Computed values

C1 N1 Sc4 (No. 12) was studied in GGA-PBEsol, where its lowest optical phonon at the zone centre (negative if imaginary) equals 194.3 cm⁻¹.

Within LAK, As3 In8 P1 Sb4 (No. 25) is found to have a calculated widest gap near the Fermi level of 0.202 eV and a calculated gap between filled and empty levels of 0.202 eV.